Computed values

Within dielectric-dependent range-separated hybrid r2SCAN, vanadium on Zr's site in free-standing monolayer ZrNCl (β) (remark: such values missed their lab check) is found to have a (+/0) donor level above the valence band of 2.02 eV, a (+/0) donor level below the conduction band of 1.86 eV, a vacuum-aligned ε(+1/0) of -5.95 eV, a (0/-) acceptor level above the valence band of 2.57 eV, a (0/-) acceptor level below the conduction band of 1.31 eV and a vacuum-aligned ε(0/-1) of -5.40 eV.
The Mo(Si) defect in 4H-SiC (4H polytype, charge +1, spin 1/2, on the quasi-cubic site of Si, about Cs symmetry, nucleus: C with 4 Si at 1.88 to 1.89 Å, 4.84 Å from the atom with the most spin, mean of 2 alike) was studied in PBEsol on HSE06 geometries (remark: a mean over unlike nuclei or directions), where its isotropic ¹³C hyperfine coupling constant equals 2.64 MHz, its dipolar ¹³C hyperfine coupling constant T (A∥ = a_iso + 2T) equals 0.55 MHz and its site spin magnetisation (Voronoi-cell integration) equals 0.005 electrons.
Within r2SCAN+rVV10//rev-vdW-DF2, atomic I adsorbed on Ir(111) precovered with 2.5 Me-amd per nm² (1.61 nm² cell, Me-amd: N,N'-dimethylacetamidinate) (remark: the same calculation in rev-vdW-DF2 missed its lab check on clean surfaces; the clean surface's cell may differ in width) is found to have an adsorption energy penalty vs. the clean surface (positive = weaker binding) of 0.18 eV.
The Pd(Mg) defect in magnesium zinc oxide MgZnO2 [Pmc21] (ordered alloy, chemical potentials referenced to the elemental phases) was studied in HSE06 hybrid DFT (remark: a hybrid suits this metal reservoir poorly; not checked against measurements), where its defect formation energy with EF halfway between the VBM and CBM equals 6.42 eV, its most stable charge state with the Fermi level at midgap equals 0.00 e, its formation energy at the VBM for charge state +2 equals 4.43 eV, its formation energy at the VBM for charge state +1 equals 4.81 eV, its formation energy at the VBM for charge state 0 equals 6.42 eV and its formation energy at the VBM for charge state -1 equals 9.54 eV.
An O atom (in C4CrO4; bonded to C, and to Rh of the surface; one of 2 alike) of reacted Cr(CO)6 (split into C4CrO4 (on Rh) and 2 × CO (on Rh)) on bare Rh(111) surface (adsorption density 1.01 nm⁻²) was studied in r2SCAN ΔSCF on r2SCAN+rVV10 geometries (remark: its lab check passed, but had no case like this; other products may be lower), where its BE(O 1s) relative to the Fermi edge with single-line experimental calibration equals 531.00 eV.
An added Cl atom (bonded to 2 Hf at 2.35 to 2.51 Å and 1 Ti at 2.69 Å; 2.4 Å into the amorphous HfO2 from the electrode's outer plane) at Cl on O's site (2.4 Å into the amorphous HfO2 from the electrode's outer plane) in a stack of a-HfO2 and a-SiO2 between two TiN(001) electrodes (+1.7 O/nm²) was studied in PBEsol ΔSCF on r2SCAN geometries (remark: atoms' shifts narrowly missed their lab check; one small model of the interface; the stack has a lower, rebuilt form; includes a wider rearrangement of the stack; the oxide's binding energies are probably too high), where its Cl 2p3/2 XPS peak position in binding energy (EF = 0, calibrated to one measured peak) equals 200.45 eV.
Within DD-r2SCAN, the Te(O) defect in corundum (Al2O3) (total magnetic moment 1 μB for q = -1 and 0 μB for q = -2) (remark: one charge is never the lowest (negative U); such values missed their lab check) is found to have a full width at half maximum of the emission band at 0 K for hole capture at charge -2 of 0.89 eV.
Within ωB97M-V/SMD//B3LYP-D4, the breaking of the Al-As bond in a cluster model of AlAs, Al(OH)2(H2O)-AsH2, on reaction with HF in the aqueous phase (3 additional explicit H₂O, etchant at 1 mol L⁻¹, path starting with binding of the new group at the metal center) (remark: this method missed its lab check; includes the metal's uptake of water; the metal may hold too few waters) is found to have a ΔE_elec of the product complex vs. separated reactants of -163.7 kJ/mol.
Within rev-vdW-DF2 on r2SCAN+rVV10 geometries, the reaction Si-O + H2 → Si-H + H-O of one molecule with one Si-O bond in BSG (Si30B8O72, B:Si = 4:15) (average of 3 typical bonds) (remark: barely checked against measurements; the glass is a bond-switching model; probably about 0.2 eV too low, to judge by coupled cluster on molecules) is found to have a ΔE‡ (relative to the separated gas molecule and glass) of 2.59 eV and an energy barrier relative to the most stable pre-reaction complex at the bond of 2.59 eV.
Within r2SCAN+rVV10, a free-standing (001) film of 6 cation layers cut from polar orthorhombic (Pca21) Hf0.5Zr0.5O2 (polar axis c, Hf and Zr in alternate planes, 1×2 cell, with 2 × (OH⁻ added on the positive face and H⁺ added on the negative face), doped with 2 In for Hf and 1 O vacancy per 53 Å² cell, dopants in the middle layers) (remark: not checked against measurements) is found to have a mean CN_eff(In) of 5.7, an average bond length around indium of 2.174 Å, an average Bader charge of In of 1.96 e, a closest In···In contact distance of 3.38 Å, a minimum distance r_min from In to the O vacancy site of 1.97 Å and a mean per-bond change in bond vector at large distances from the dopants of 0.14 Å.
Within HISS, a Ge dangling bond (backed by two Ge and one Si) with B in place of the Ge near the interface of SiO2 on relaxed Si0.25Ge0.75(001) (0.5 angstroms inside the Si0.25Ge0.75 from interface 2) (remark: one site in one model; not checked against measurements) is found to have a passivation reaction energy (negative if exothermic) exchanging atoms with α-rhombohedral B and Ge (Fermi level at mid-gap of Si0.25Ge0.75) of 1.00 eV.
Within BEEF-vdW on rev-vdW-DF2 geometries, an ordered monolayer of the carboxylic acid C11H5F17O2 (R-COOH → RCOO* + ½ H2, R = 1H,1H,2H,2H-perfluorodecyl) on bare RuAl(110) (remark: not checked against measurements; r2SCAN+rVV10's magnetism here may be an artefact; a small difference, which magnifies errors) is found to have a reaction energy per additional molecule as coverage goes from 2.28 to 2.66 nm⁻² (negative if favourable) of -2.4 eV and a reaction energy per additional molecule as coverage goes from 2.66 to 3.19 nm⁻² (negative if favourable) of -1.9 eV.